| Formula | Symmetry | Case | Method | Remark | Defect-induced change in the 1s binding energy of one carbon atom 1.3 Å from the center of the defect (initial-state model, relative to the perfect crystal) [eV] | C 1s BE(defective) − BE(pristine), initial state only, 2-atom mean for the lower-valued of 2 kinds of site at 2.4 Å from the defect centre [eV] | Initial-state C 1s core-level binding energy shift relative to the pristine crystal, averaged over 2 atoms at 2.4 Å from the defect center (higher value of 2 inequivalent site types at that distance) [eV] | Initial-state contribution to the Si 2p XPS binding-energy shift from the pristine crystal, averaged over 2 atoms 2.6 Å from the defect centre [eV] | Defect-induced change in the 2p binding energy of one silicon atom 2.8 Å from the center of the defect (initial-state model, relative to the perfect crystal) [eV] | Defect-induced change in the 2p binding energy of one silicon atom 3.3 Å from the center of the defect (initial-state model, relative to the perfect crystal) [eV] |
|---|---|---|---|---|---|---|---|---|---|---|
| 4H-carborundum | P6₃mc | pair made of a Be dopant on a Si site and a Ga dopant on a Si site (Be_{Si}–Ga_{Si}), 4H polytype, -1 charge state, Si site with 4 C neighbors at 1.89–1.90 Å | r2SCAN | such values missed their lab check; the ground state's spin is unsure | -0.32 | -1.13 | -0.76 | -0.68 | -0.56 | -0.51 |